crystal, space group, method, plasma frequency [eV], rms Fermi velocity [×10⁵ m/s], resistivity times mean free path [×10⁻¹⁶ Ω m²], lowest plasma frequency [eV], highest plasma frequency [eV], resistivity times mean free path along best axis [×10⁻¹⁶ Ω m²]
Mn7SnN2, P4/mmm, r²SCAN, 3.30, 3.47, 16.7, 3.24, 3.33, 15.6